| Formula | Case | Method | Remark | Result |
|---|---|---|---|---|
| gas-phase oxygen atom transfer reaction VOCl3 + CO → VCl3 + CO2 | - | r2SCAN-D4//ωB97X-D3(BJ) | the same calculation in ωB97M-V missed its lab check on transition metals' reaction enthalpies | molar reaction enthalpy ΔrH at T = 298 K 12.2 kJ/mol |
| anatase titanium(IV) oxide | gallium interstitial, minimum-energy geometry along the jump path | HSE | not checked against measurements | lowest principal value of the force dipole tensor at defect charge q = +3, Fermi level at the top of the valence band (positive when it dilates the crystal) 12.1 eV; intermediate principal component of the defect elastic dipole in charge state +3, Fermi energy at the valence-band maximum, positive for a defect that expands the host 17.4 eV; P1 in the +3 charge state for EF = Ev (elastic dipole principal values ordered P1 ≥ P2 ≥ P3, positive for dilatation of the crystal) 21.1 eV |
| non-crystalline In–Ga–Zn oxide with [In]:[Ga]:[Zn] = 2:1:1 | O atom (bonded to 1 In, 1 Ga and 1 Zn; to 1 In, 2 Ga and 1 Zn without the defect; 2.80 Å from the defect) at interstitial H (charge -1; as H on metal; nearest metals Ga at 1.9 Å, In at 2.0 Å, Zn at 2.5 Å, In at 3.0 Å and In at 3.1 Å) | r²SCAN | not checked against measurements; a learned potential made the glass; usually not the lowest form at this charge; without the cell's charged background, about 0.2 eV higher per unit of positive charge; with the core hole its sign may differ | initial-state O 1s binding energy relative to the average for oxygen in the defect-free film -0.01 eV; initial-state contribution to the O 1s binding energy shift, referenced to the same atom with no defect present -0.41 eV |
| amorphous Ta2O5 with 4.7 OH per nm² | reaction [C6H5N]H* + MoO2Cl2 → [C6H5N]MoOCl2(OH)* at a full inhibitor layer of aniline (bound by aniline + OH* → C6H6N* + H2O; 3.9 per nm²), 1.27 nm² cell, gas at 10 Pa | transition-state theory on optB88-vdW//r2SCAN+rVV10 | not checked against measurements; one patch of a glass that a learned potential made; the product can fall back, so it assumes a further step that takes 1 s; the slab has a lower form; with estimated vibrations | log10 of net reaction events per site per second at 250 °C, disregarding competing reactions -17.4; log10 of net reaction events per site per second at 400 °C, disregarding competing reactions -16.8; log10 of net reaction events per site per second at 550 °C, disregarding competing reactions -16.5 |
| bare monoclinic HfO2(001) | ordered monolayer of the phosphonic acid C18H39O3P (R-PO(OH)2 → RPO3H* + H*, R = octadecyl, H* on a surface anion), 2.53 molecules per nm², 2 per cell | rev-vdW-DF2 | protons moved, so the layer isn't quite the equation's product; includes a rearrangement of the surface | total number of gauche linkages in the tails 0 per cell; avg. no. of bonds to substrate 4 per molecule; bond length ⟨r(O_mol–Hf_surf)⟩ 2.27 Å |
| amorphous In-Ga-Zn oxide (In:Ga:Zn = 1:1:4) | O vacancy (charge +1; the missing O was bonded to 1 Ga and 3 Zn; nearest metals Ga at 1.7 Å, Zn at 1.7 Å, Zn at 2.2 Å, Zn at 2.6 Å and Zn at 2.9 Å) | HSE | not checked against measurements; a learned potential made the glass | energy with respect to the mean of the two adjacent charge states (positive means this state is never stable) 0.98 eV |
| polar Pca2₁ ZrO2 containing Lu on 6.25% of cation sites together with compensating O-site vacancies on 1.56% of O sites | fully relaxed Zr30Lu2O63 supercell, one special quasi-random structure | r2SCAN+rVV10 | - | average effective coordination number of Lu 6.3; average bond distance of Lu to its bonded neighbors 2.219 Å; average effective coordination number of Zr 6.7; average bond distance of Zr to its bonded neighbors 2.144 Å; average effective coordination number of O 3.4; average bond distance of O to its bonded neighbors 2.146 Å |
| dissociation step H2(a) → 2 H(a) over Mo(110) with a Cp ligand density of 2.3 nm⁻² | surface cell area 1.75 nm² | optB88-vdW//rev-vdW-DF2 | the same calculation in rev-vdW-DF2 missed its lab check on clean surfaces' barriers; an adsorbed state may be short-lived | transition-state energy relative to the adsorbed reactant 0.04 eV |